Simulation summary

## orthorhombic GaIn₃P₄ [Amm2, No. 38]
DFT-r2SCAN results
shear modulus (Hill average): 38.13 GPa
Young's modulus (Hill average): 97.15 GPa
Poisson's ratio (Hill average): 0.274
Vickers hardness (empirical estimate): 5.757 GPa
longitudinal speed of sound in a polycrystal: 5.167 km/s
transverse speed of sound in a polycrystal: 2.883 km/s